DFT results

| formula | symmetry | system | functional | remark | result | experiment |
|---|---|---|---|---|---|---|
| MgCrO4 | I41/a | (001) surface, no spin | DFT (r2SCAN) | - | ionization energy 8.32 eV | - |
| monoclinic Bi4TeS5 | C2/m, no. 12 | - | r2SCAN+rVV10 | - | density ρ 6.31 g/cm³; formation energy with respect to competing phases 135 meV/atom; cohesive energy of the solid 3.07 eV/atom | - |
| hexagonal Ga3Y5 | P63/mcm, no. 193 | - | r2SCAN+rVV10 | - | net magnetic moment μ 0.11 μB per atom | - |
| orthorhombic CoHo5Sb2 | Pnma, no. 62 | - | r2SCAN+rVV10 | - | density ρ 9.24 g/cm³; formation energy with respect to competing phases -23 meV/atom; density of states at the Fermi energy 0.55 per eV per atom | - |
| tetragonal VBaN2 | P4/nmm, no. 129 | - | DFT (r2SCAN) | - | atomic volume 15.4 Å^3/atom | - |
| cubic AgP | F-43m, no. 216 | - | DFT (r2SCAN) | - | net magnetic moment μ 0.00 μB per atom | - |
| hexagonal Zr2Ge | P-62m, no. 189 | - | DFT (r2SCAN) | - | atomic volume 20.4 Å^3/atom | - |
| LaCoAl4 | Pmma | - | DFT (r2SCAN) | - | bulk modulus 90 GPa | - |
| tetragonal InZn2AgTe4 | I-4, no. 82 | - | hybrid DFT (HSE06) | - | ΔH_f -0.51 eV/atom | - |
| antiperovskite Mn3ZnN | Pm-3m | - | r2SCAN+rVV10 | the magnetic order is undecided | highest magnetic moment on any atom 3.11 Bohr magnetons; saturation magnetization 0.00 T; magnitude of the spin polarisation P at the Fermi energy 0.00 %; FM stabilisation energy against the most favourable competing order -2 meV per magnetic atom | ordered moment 0.617 μB (cubic, for Mn, 4.2 K, Mn I site) |
| LuThRh8B8 | P-4m2 | (001) surface | RPBE | - | RPBE ΔE_ads(*C) 2.10 eV | - |
| rhombohedral Ga3Co4Ge | R3, no. 146 | - | DFT (r2SCAN) | - | equilibrium crystal shape (ECS) elongation 1.07; degree of flatness of the equilibrium particle shape 1; average surface energy γ_avg of the Wulff particle 1.62 J/m²; nanoparticle formation energy (size 5 nm) 0.037 eV/atom; Wadell sphericity of the Wulff polyhedron 0.96 | - |
| rhombohedral AuRb4S | R-3m, no. 166 | - | r2SCAN+rVV10 | - | ΔH_f -0.65 eV/atom | - |
| Ti2MoCu | P4/mmm | - | DFT (r2SCAN) | - | ΔH_f -0.13 eV/atom | - |
| HfPtZn2 | Cmcm | - | DFT (r2SCAN) | - | G-modulus 54 GPa; Young's modulus of elasticity 143 GPa | - |
| tetragonal W7Ta | P4/mmm, no. 123 | - | r2SCAN, harmonic | - | min ω_opt(Γ) (r2SCAN, < 0 if imaginary) 131 cm-1; highest Γ-point phonon frequency without LO-TO splitting (r2SCAN) 222 cm-1; r2SCAN frequency of the softest cell-doubling mode (imaginary shown as negative) 70 cm-1; softest unstable phonon frequency calculated with the r2SCAN functional (negative, or 0 if there is none) 0 cm-1; upper limit of the r2SCAN phonon spectrum 224 cm-1; mean vibrational frequency from the r²SCAN functional 165 cm-1 | - |
| NiPt2Zn | P4/mmm | - | DFT (r2SCAN) | - | calculated energy band gap 0.00 eV | - |
| Be8Sn8BiAs12P3 | C2 | (22-3) surface | DFT (r2SCAN) | may be polar | surface formation energy 0.85 J/m² | - |
| GeSi7 | P-43m | start: r²SCAN | GW (G0W0 from r2SCAN) | - | calculated energy band gap 1.12 eV | - |
| NaAg7Cr8Hf8S32 | Fmm2 | - | DFT (r2SCAN) | - | atomic volume 20.5 Å^3/atom | - |
| monoclinic Ti4LiO8 | Cm, no. 8 | - | DFT (r2SCAN) | the magnetic order is undecided | net magnetic moment μ 0.08 μB per atom | - |
| tetragonal Ga2Sr3O6 | I4/mmm, no. 139 | - | QSGW with the vertex | - | E_g (QSGW with vertex corrections) 4.48 eV; minimum direct band gap from QSGW with vertex corrections 5.17 eV | - |
| tetragonal Ir2V | P4/mmm, no. 123 | - | DFT (r2SCAN) | - | G-modulus 188 GPa; Young's modulus of elasticity 473 GPa | - |
| hexagonal Er5Ge3N | P63/mcm, no. 193 | (11-22) facet | DFT (r2SCAN) | - | E_vac − E_F 3.35 eV | - |